YZrCu₂ (space group P4/mmm) / r²SCAN / D(E_F): 0.72 per eV per atom
Sr₂Au₃Ga₄Sn (space group P-4m2) / r²SCAN / real part ε_1 of the complex permittivity for 633 nm light: -8.4 / imaginary dielectric function ε_2(633 nm): 21